crystal	case	functional	remark	core-level O 1s binding-energy shift (relative to its element's mean in the defect-free film) [eV]
underdense amorphous InGaZnO4 of density 4.75 g/cm³	O atom (neighbours Ga at 1.86 Å (which has 4 O), Zn at 1.99 Å (4 O), In at 2.34 Å (6 O), In at 2.44 Å (5 O); 2.9 Å from the defect) at an O vacancy holding one H (charge -1; as H on metal; the missing O was bonded to 2 In and 1 Zn; nearest metals Zn at 1.8 Å, In at 2.3 Å, In at 2.3 Å, Ga at 3.2 Å and Ga at 3.7 Å)	r²SCAN ΔSCF	not checked against measurements; a learned potential made the glass; metals trap two of the electrons, and in HSE06 such forms are almost never as stable as charge +1; without the cell's charged background, about 0.2 eV higher per unit of positive charge	-0.58